monoclinic HfO2 [P2_1/c], interstitial K diffusion, path: the lowest for long-range travel along one line, charge +1 by DFT (r2SCAN) (remark: not checked against measurements) => Em 2.25 eV
amorphous In-Ga-Zn-O (In:Ga:Zn = 1:3:2), 14 O atoms (those within 4 Å of the defect) at an O vacancy holding one H (charge -1; as H on metal; the missing O was bonded to 2 In and 1 Ga; nearest metals In at 1.4 Å, In at 1.8 Å, Ga at 2.3 Å, Zn at 3.4 Å and Zn at 3.4 Å) by DFT (r2SCAN) (remark: not checked against measurements; a learned potential made the glass; metals trap two of the electrons, and in HSE06 such forms are almost never as stable as charge +1; without the cell's charged background, about 0.2 eV higher per unit of positive charge) => average defect-induced change in the initial-state O 1s binding energy of the same atoms 0.01 eV
Cl on O's site in amorphous In-Zn oxide (In:Zn = 1:2), at an O site originally bonded to Zn at 2.02 Å, In at 2.09 Å, In at 2.13 Å, Zn at 2.22 Å by DFT (r2SCAN) (remark: a learned potential made the glass; not checked against measurements; one site in one model; may include the glass's own relaxation; the ion has left its site, so it's more like an interstitial near a neutral vacancy; in a larger cell the conduction band may take its electrons) => (+/−) defect level below the bottom of the conduction band -0.43 eV
gas-phase reaction SiH2(CH3)2 → SiHCH3 + CH4 by r2SCAN+rVV10//PBE0-D3(BJ) (remark: not checked against measurements) => reaction enthalpy ΔrH at T = 298 K 239.3 kJ/mol